{"formula": "Li-Cd-Pb-Sn compound Li4Cd2PbSn", "sg": "R-3m, #166", "xc": "SevenNet-l3i5 (machine-learned potential)", "lowest optical phonon at the zone centre (negative if imaginary) [cm⁻¹]": 15.90}
{"formula": "Sn2CdSeTe2", "sg": "P3m1", "xc": "GGA-PBEsol", "remark": "doubtful", "density of states within about 0.2 eV of the Fermi level [states/eV per atom]": 0.090}